Within r²SCAN + transition-state theory with a kT/h prefactor, a C dangling bond (backed by three Si) near the interface of SiO2 on the polar faces of 4H-SiC (model 4) (0.8 Å into the 4H-SiC from interface 2, the C face, (000-1), of 4H-SiC against SiO2, total charge 0, reaction: C• + H2 → C-H + H) (remark: one path at one site in one model; the same calculation in HSE06 missed its lab check) is found to have a log10 of the zero-point-corrected forward rate per second (at 125 °C) of 9.3, a log10 of the zero-point-corrected forward rate per second (at 400 °C) of 11.0, a log10 of the zero-point-corrected reverse rate per second (at 125 °C) of 10.3 and a log10 of the zero-point-corrected reverse rate per second (at 400 °C) of 11.6.
Within HSE06-D3(BJ)//r²SCAN+rVV10, MoCl5 adsorbed on a full inhibitor layer of acetic acid (bound by AcOH + OH* → C2H3O2* + H2O; 5.4 per nm²) on amorphous Al₂O₃ with 7.2 OH/nm² (1.11 nm² surface unit cell) (remark: not checked against measurements; one patch of a glass that a learned potential made; the reference layer relaxed to a lower form; the slab has a lower form) is found to have a molecular adsorption energy (negative if bound) of -1.22 eV.
Within RPBE//rev-vdW-DF2, the bond-breaking step that turns adsorbed Hf(NH₂)Cl₃ into adsorbed Hf(NH₂)Cl₂ plus chlorine adatom on Hf/N-terminated HfN(100) (remark: this method puts whole depositions too far uphill; the program warned about an electronic state) is found to have a reaction energy (each species adsorbed separately) of 0.58 eV.
Pb_Si in beta-Si₃N₄ (space group P6₃/m) (N↑ − N↓ equivalent to 1 μB at q = -1 and 0 μB at q = -2) was studied in DFT (r2SCAN) (remark: one charge is never the lowest (negative U); it has rearranged away from the named sites; such energies were too low in their lab check), where its vertical emission energy if radiative (electron capture at charge -1) equals 0.43 eV, its vertical photoionization energy (electron release from charge -2) equals 3.99 eV, its vertical emission energy if radiative (hole capture at charge -2) equals 1.00 eV and its vertical photoionization energy (hole release from charge -1) equals 4.56 eV.
the electron-induced dipolar dissociation of gaseous HfCl(OH)₃ into Cl⁻ and Hf(OH)₃⁺ was studied in PBE0-D3(BJ)//ωB97X-D3(BJ) (remark: not checked against measurements), where its thermochemical threshold energy at 0 K equals 8.20 eV.
An O atom (bonded to 4 In at 2.16 to 2.30 Å) in In-Ga-Zn oxide (amorphous, 5:1:3 metal atomic ratio) (pristine, quenched model 2) was studied in LAK on r²SCAN geometries (remark: such values missed their lab check; a learned potential made the glass; the sign means little, as η is near 1), where its quadrupole coupling C_Q of ¹⁷O equals -1.54 MHz.
Within HSE06-D3(BJ)//r²SCAN+rVV10, the reaction MoCl5 → MoCl4* + Cl* on OH-covered Cu₂O(100) (5.6 bridging OH per nm²), a model for native Cu oxide (1.43 nm² surface unit cell) (remark: not checked against measurements; the product is barely a minimum) is found to have a reaction energy (from the separated reactants to the adsorbed products) of -2.15 eV.
Within LAK on r²SCAN geometries, an In atom (neighbours O at 2.10, 2.13, 2.23 and 2.33 Å; nearest metal Ga at 2.91 Å; 1.97 Å from the defect) with the most spin in its sphere at an O vacancy (charge +1; the missing O was bonded to 2 In and 1 Ga; nearest metals Ga at 1.9 Å, In at 2.0 Å, In at 2.5 Å, Ga at 3.3 Å and In at 3.7 Å) in low-density a-InGaZnO₄ model with ρ = 4.75 g·cm⁻³ (remark: a learned potential made the glass; this form is never the stable one in HSE06) is found to have a net s spin on the atom (in its PAW sphere) of 0.082 electrons, a net p spin on the atom (in its PAW sphere) of 0.064 electrons and a net d spin on the atom (in its PAW sphere) of 0.009 electrons.
the gas-phase reaction InF3(NHMe2) → InF3 + HNMe2 was studied in a collision-limit estimate on PBE0-D3(BJ) (remark: not checked against measurements), where its log10 of an upper bound on the high-pressure rate constant in s⁻¹ (200 °C) equals 0.8, its log10 of an upper bound on the high-pressure rate constant in s⁻¹ (300 °C) equals 3.8 and its log10 of an upper bound on the high-pressure rate constant in s⁻¹ (400 °C) equals 5.9.
SiH2N(CH3)2 adsorbed on Si-terminated ZrSi2(021) (axes c < a < b) was studied in optB88-vdW//rev-vdW-DF2 (remark: the same calculation in rev-vdW-DF2 missed its lab check), where its formation energy (against CH4(g), NH3(g), SiH4(g) and H2(g)) equals 0.22 eV.
The reaction Si-O + HF → Si-F + H-O of one molecule with one Si-O bond in densified a-SiO₂ (attack at the Si of one SiO4 unit, 1.63 Å bond taken as typical, leaving O shared by 2 Si with a bridging angle of 131°) was studied in r²SCAN+rVV10 (remark: this method missed its lab check on reaction energies; the glass is a bond-switching model), where its reaction energy (from the free gas and the empty glass, negative if favourable) equals 0.32 eV.
Within LAK, a stack of monoclinic HfO2(010) between TiN(001) electrodes with 3.7 more O per nm² (interface 1) (remark: one small model of the interface; the same calculation in HSE06 failed its lab check) is found to have an electron barrier from the Fermi level to the oxide's CBM of 1.81 eV.
Within RPBE on rescaled r²SCAN geometries, a free-standing (100) nanofilm (thickness 0.77 nm) of NiSi (space group Pnma) (12 atomic layers, Si termination top and bottom, bulk-truncated d_12(Si–Ni) = 0.87 Å, ordered Cl adatoms (5.4 nm⁻²) on the top face only, 300 K, I ∥ [010]) (remark: not checked against measurements) is found to have a ballistic conductance per width (Fermi level shifted by -0.2 eV) of 6.24 G₀/nm, a ballistic conductance per width (Fermi level shifted by -0.1 eV) of 5.68 G₀/nm, a ballistic conductance per width (Fermi level shifted by +0.1 eV) of 5.55 G₀/nm and a ballistic conductance per width (Fermi level shifted by +0.2 eV) of 4.79 G₀/nm.
Within RPBE on r²SCAN geometries, the (110) generalized stacking fault at u = 0.5b (b = 1/2[11̄1]) in a bcc W₀.₉₁₇Re₀.₀₈₃ random solid solution (without solute segregation) (remark: not checked against measurements) is found to have a generalized stacking fault energy of 1547 mJ/m².
The (As_C + N_C) complex in C (space group Fd3̄m) (charge 0, atom: As with 1 N at 1.70 Å and 4 C at 1.79 to 2.26 Å, part of the defect) was studied in PBEsol ΔSCF on r²SCAN geometries (remark: such values missed their lab check), where its core-level As 3d binding-energy shift (relative to As on C's site at charge +1) equals -1.57 eV.
Within RPBE-D3//r²SCAN+rVV10, ZrCl₄ on Cl-terminated Si₀.₅Ge₀.₅(100)-(2×1), with one Cl per dimer atom (coverage 0.82 × 10¹⁴ cm⁻², molecular state) (remark: not checked against measurements; one random arrangement of the alloy) is found to have an adsorption energy (negative if bound) of -0.28 eV.